Task: estimate the HSE06 hybrid DFT result for GaAlBi₂(112̄0) (R3m) (11.2 Å thick).
Answer: calculated band gap 0.56 eV

Q: What does DFT (PBEsol) give for a neutral native gallium interstitial in ScGaO₃ (R3) (40 atoms per supercell)?
A: The calculated widest gap near the Fermi level is 1.893 eV and the calculated gap between filled and empty levels is 0.324 eV.

Q: What does HISS give for Ca₂CrNbO₆ (P2₁/c) (remark: not the ground state)?
A: The calculated widest gap near the Fermi level is 4.598 eV, the calculated gap between filled and empty levels is 4.598 eV and the largest spin moment on one atom is 2.595 μB.

Q: What does HISS give for the (101) surface of Mg4ZnIn5 (P4/mmm) (12.6 Å film)?
A: The work function is 3.82 eV.

Task: estimate the r2SCAN meta-GGA result for MnRhTe (F4̄3m).
Answer: density of states within about 0.2 eV of the Fermi level 0.390 states/eV per atom, mean Fermi velocity 5.949 10⁵ m/s, spin polarisation near the Fermi level 67.39 % and largest spin moment on one atom 4.006 μB

Q: What does PET-OMat-S (machine-learned potential) give for W substituting for Mo (site 2 of 2) in VMo2TaS8 (Pmm2) (1 in 4) (remark: doubtful: it includes the strain energy of another functional's geometry)?
A: The substitution energy is 0.15 eV.

Task: estimate the r²SCAN+rVV10 result for gold substituting for platinum (site 1 of 5) in VPt₁₄Zn (P4/mmm) (on 1 of 28 sublattice sites).
Answer: substitution energy 0.00 eV

Q: What does DFT-LDA give for RbCdBiBr₆ (P312) (remark: doubtful: it relaxed to a cell whose proportions differ from the given one's by over 8%)?
A: The volume is 34.7 Å³ per atom.

Q: What does HISS give for a neutral Cl vacancy in TlMnVCl6 (P312) (27-atom cell)?
A: The net spin moment of the cell is 22 μB and the largest spin moment on one atom is 4.623 μB.

Task: estimate the r2SCAN meta-GGA result for iridium substituting for platinum (6-fold site) in SrPt₄B (P6/mmm) (on 1 of 24 sublattice sites).
Answer: density of states within about 0.4 eV of the Fermi level 0.527 states/eV per atom

Q: What does DFT-LDA give for iron substituting for titanium in TiSn₃SSe₇ (P3m1) (on 1 of 4 sublattice sites) (remark: doubtful: the moment doesn't fit the electron count, so bands are partly filled on this k-mesh)?
A: The net spin moment of the cell is 3.332 μB and the largest spin moment on one atom is 2.608 μB.

Q: What does SevenNet-0 (machine-learned potential) give for Sc₆Ga₂O (Fm3̄m)?
A: The shear modulus (Hill average) is 28.69 GPa, the Young's modulus (Hill average) is 79.42 GPa, the elastic constant C11 is 134.6 GPa, the elastic constant C12 is 104.1 GPa, the elastic constant C44 is 43.73 GPa and the Poisson's ratio (Hill average) is 0.384.

Q: What does r2SCAN meta-GGA give for a neutral germanium-site vacancy (next to 4 Si) in Ge₃Si₇C₂ (P3m1) (48 atoms per supercell)?
A: The density of states within about 0.4 eV of the Fermi level is 0.150 states/eV per atom.

Task: estimate the HSE03 result for MgFe₄Rh₅(110) (P4/mmm) (8.4 Å thick) (remark: doubtful: it includes the strain energy of another functional's geometry).
Answer: surface energy 2.05 J/m²

Task: estimate the DFT (PBEsol) result for Zn₂IrPd₅ (Cmmm).
Answer: density of states within about 0.4 eV of the Fermi level 0.882 states/eV per atom

Q: What does r2SCAN meta-GGA give for the (100) surface of D022 TaNi3 (I4/mmm) (3.6 Å film)?
A: The density of states within about 0.2 eV of the Fermi level is 1.300 states/eV per atom.

Q: What does rVV10 give for Hf₃ZrTi₂Ge₃ (Amm2) (remark: doubtful: it includes the strain energy of another functional's geometry)?
A: The formation energy is -0.58 eV per atom.

Q: What does HSE06 hybrid DFT give for a neutral zinc-on-bismuth antisite defect in Pd₉ZnBi₂ (P4/mmm) (24 atoms per supercell)?
A: The density of states within about 0.4 eV of the Fermi level is 0.499 states/eV per atom.

Q: What does r²SCAN+D3(BJ)-ATM+SOC give for a sheet of IrPS₃Se (C2/m) (thickness of 2 layers)?
A: The electron affinity is 4.14 eV.

Task: estimate the N12-SX result for the (001) facet of cadmium metagermanate (CdGeO₃) (C2/c) (10.5 Å thick).
Answer: electron affinity 4.40 eV

Task: estimate the r²SCAN+D3(BJ) result for a sheet of Bi₂In₃SbTe₉ (Cm) (thickness of 2 layers) (remark: doubtful).
Answer: electron affinity 5.04 eV

Q: What does DFT (PBEsol) give for a neutral potassium-site vacancy (site 2 of 2) in cobalt yellow (K₃CoN₆O₁₂) (44 atoms per supercell, pure elements as reference)?
A: The formation energy is 4.72 eV.

Task: estimate the DFT (PBEsol) result for gallium substituting for tellurium in cesium tellurite (Cs₂TeO₃) (P3) (on 1 of 6 sublattice sites).
Answer: substitution energy 1.35 eV

Q: What does r²SCAN+D3(BJ) give for TaSn₂S₄Se₂ (C2/m)?
A: The lattice constant a is 13.69 Å, the lattice constant b is 3.592 Å and the lattice constant c is 8.842 Å.

Q: What does r²SCAN+rVV10 give for the (10-11) surface of V6Fe7 (R-3m) (7.8 Å film) (remark: doubtful: it includes the strain energy of another functional's geometry)?
A: The surface energy is 2.77 J/m².

Q: What does r2SCAN meta-GGA give for Zr₄CoPt(100) (I422) (6.5 Å thick)?
A: The density of states within about 0.2 eV of the Fermi level is 1.156 states/eV per atom.

Task: estimate the r2SCAN meta-GGA result for the (010) surface of Mg2ZnSi (Amm2) (7.8 Å film).
Answer: work function 4.09 eV

Task: estimate the r2SCAN meta-GGA result for Mg₄NiO₅(100) (C2/m) (17.1 Å thick).
Answer: largest spin moment on one atom 1.664 μB

Q: What does DFT (PBEsol) give for tellurium substituting for arsenic (site 3 of 3) in InGa₅PAs₅ (P2) (on 1 of 10 sublattice sites)?
A: The calculated widest gap near the Fermi level is 0.255 eV and the calculated gap between filled and empty levels is 0.000 eV.

Q: What does r²SCAN+rVV10 give for TiTaSe4 (P-1)?
A: The volume is 22.2 Å³ per atom.

Q: What does r2SCAN meta-GGA give for a neutral arsenic-site vacancy (3-fold site) in Ba₂Pd₃As₃ (Immm) (32 atoms per supercell, pure elements as reference)?
A: The formation energy is 2.05 eV.

Task: estimate the HISS result for a sheet of AsS2 (C2) (2 layers) (remark: doubtful: the cells may differ in a second way, such as a distortion that only some of them made, so their differences needn't come from the stated change).
Answer: electron affinity 3.17 eV